DFT results

We ran PBE+D3(BJ) on a 2D slab of rhombohedral Sb2Te3 (space group R-3m) (1-layer) and found that its formation energy is -0.03 eV per atom.

We ran PBE on RuNiGeSi (space group P21) and found that its formation energy is -0.42 eV per atom.